| Crystal | Symmetry | Case | Theory | Remark | Interatomic distance for the most elongated Co–Co neighbor pair under 42.5% tensile strain [Å] | Interatomic distance for the most elongated Co–Co neighbor pair under 45% tensile strain [Å] | Interatomic distance for the most elongated Co–Co neighbor pair under 47.5% tensile strain [Å] | Interatomic distance for the most elongated Co–Co neighbor pair under 50% tensile strain [Å] | Interatomic distance for the most elongated Co–Co neighbor pair under 52.5% tensile strain [Å] | Interatomic distance for the most elongated Co–Co neighbor pair under 55% tensile strain [Å] |
|---|---|---|---|---|---|---|---|---|---|---|
| cubic AlCo | Pm-3m | under uniaxial tension along [100], all other stress components relaxed | DFT (r2SCAN) | run without spin, though a magnetic state lies lower at the highest stress; past the first instability in r2SCAN | 4.018 | 4.089 | 4.159 | 4.230 | 4.300 | 4.371 |